First-principles data

| compound | symmetry | method | remark | calculated band gap [eV] |
|---|---|---|---|---|
| TlSmW2O8 | C2/m, No. 12 | DD-r2SCANH | 4f levels left out | 4.42 |